Calculated properties

Q: What does r2SCAN give for tetragonal Zr3VCN3 (P4/mmm, tetragonal) (remark: not the ground state)?
A: The formation energy from the elements is -1.5 eV per atom.

Task: estimate the MACE-MPA-0 (machine-learned potential) result for tetragonal MnCo3Al2Ga2 (P4/mmm, tetragonal) (P4/mmm configuration, 8% heteroatomic pairs).
Answer: formation energy from the elements -0.4 eV per atom

Task: estimate the LDA result for TiTaMo4 (Cmmm) (remark: doubtful: it includes the strain energy of another functional's geometry).
Answer: formation energy from the elements -0.2 eV per atom

Task: estimate the PBEsol result for trigonal BaScCoO6 (P312, trigonal).
Answer: formation energy from the elements -1.7 eV per atom

Task: estimate the rev-vdW-DF2 result for trigonal MoSeTe (P-3m1, trigonal).
Answer: formation energy from the elements -0.4 eV per atom

Task: estimate the r2SCAN result for ScRh2PtB (P4/mmm).
Answer: formation energy from the elements -0.9 eV per atom

Task: estimate the PET-OMat-S (machine-learned potential) result for KAuS2 (Cmcm).
Answer: formation energy from the elements -0.6 eV per atom

Task: estimate the SOGGA result for cubic Mn2RuIn (F-43m, cubic).
Answer: formation energy from the elements 0.2 eV per atom